PET-OMAD-S (machine-learned potential) predicts that zinc-blende CoN (-1.5% uniaxial strain along [110]) has an average volume per atom of 9.2 Å3/atom.